a free-standing (001) film of 6 cation layers cut from monoclinic (P21/c) ZrO2, with 2 NH3 taken up on each face per 27 Å² cell by HSE06 on r2SCAN+rVV10 geometries (remark: not checked against measurements; the lowest empty level may be a vacuum state; sensitive to the arrangement of H; the k-mesh can miss a band edge) -> electron affinity (mean of both faces) 0.68 eV, calculated band gap (counting any surface states) 4.4 eV